Simulation summary

With DFT-r2SCAN, we obtain for an As-for-Se substitution (next to 4 La and 1 Se) in lanthanum selenide (LaSe₂) (C2/m, No. 12) (substitution level 1/16) (remark: doubtful: the cells may differ in a second way, such as a distortion that only some of them made, so their differences needn't come from the stated change) an avg. dopant–NN distance (5 neighbors) of 3.033 angstrom.